DFT results

## post-reaction complex for the gas-phase ligand metathesis WF<sub>6</sub> + In(CH<sub>3</sub>)<sub>3</sub> → W(CH<sub>3</sub>)F<sub>5</sub> + In(CH<sub>3</sub>)<sub>2</sub>F, singlet state
ωB97X-D3(BJ) results
W-F distance (bond that the reaction breaks): 2.06 Å
W-F Mayer bond order (bond that the reaction breaks): 0.54
In-C distance (bond that the reaction breaks): 4.63 Å
In-C Mayer bond order (bond that the reaction breaks): 0.00
W-C distance (bond that the reaction forms): 2.13 Å
W-C Mayer bond order (bond that the reaction forms): 1.07